DFT results

r2SCAN meta-GGA gives a (100)-oriented pyrite-type CuTe2 surface a r2SCAN Ead(OOH) of 4.38 eV.

r2SCAN meta-GGA predicts that CaPd2Au3 (P6/mmm, hexagonal) (remark: +2.04 eV and +2.34 eV on other faces) has a r2SCAN Ead(OOH) of 1.95 eV.

r2SCAN meta-GGA predicts that a (001)-oriented surface of kusachiite (Bi2CuO4) has a r2SCAN Ead(OOH) of 4.10 eV.

r2SCAN meta-GGA gives a (10-2)-oriented AgPdO2 surface (P2/m, monoclinic) a r2SCAN Ead(OOH) of 3.32 eV.

r2SCAN meta-GGA gives Cu2SnTe2Se (Imm2) a r2SCAN Ead(OOH) of 3.84 eV and an atomic oxygen adsorption energy minus OOH adsorption energy from the r²SCAN meta-GGA of -2.28 eV.

r2SCAN meta-GGA gives a (010)-oriented Au8Sn3 surface (P-1, triclinic) (slab: large) a r2SCAN Ead(OOH) of 3.424 eV.

r2SCAN meta-GGA gives a (10-10)-oriented NiAs-type PdTe surface (slab: large) a r2SCAN Ead(OOH) of 4.33 eV.

r2SCAN meta-GGA gives a (0001)-oriented Au2Bi3 surface (P6_3/mmc, hexagonal) (slab: large) a r2SCAN Ead(OOH) of 3.763 eV.